Calculated properties

crystal	case	method	remark	result
OH-terminated α-cristobalite SiO₂(101) with 4.9 single Si-OH groups per nm²	band of the Si-O stretch of O bonded to Hf and Si (mixed with the Hf-O stretch of O bonded to Hf and Si; one mode per cell) at the reacting site after the step O-H* + HfBr4 → O-HfBr3* + HBr, A_cell = 1.6 nm²	GGA-PBEsol	the product may have lower forms	bond length averaged over the stretching bonds 1.630 Å
otherwise hydrogen-saturated 2×1 silicon (001) surface	band of the symmetric Ge-H stretch of GeH3 bonded to Ge (one mode per cell) at the reacting site before the step GeH3* → GeH* + H2(g) (at the two atoms of one dimer (Ge-GeH3 and Ge-H)), A_cell = 2.4 nm²	r2SCAN+rVV10	-	bond length averaged over the stretching bonds 1.529 Å; Cartesian harmonic force constant k coupling the two atoms along their bond 15.8 eV/Å²